Calculated properties

* SiO2 on Si(001) under 1.5% biaxial tension, Si atom (bonded to 4 O at 1.60 to 1.63 Å; 5.2 Å into the amorphous SiO2 from the interface) in a stack: r2SCAN ΔSCF on HSE06 geometries (remark: atoms' shifts narrowly missed their lab check; one small model of the interface; the frozen core made Si's shifts 12% too large in test molecules; includes this model's interface dipole) Si 2p core-level shift with respect to the mean binding energy in the silicon interior 4.46 eV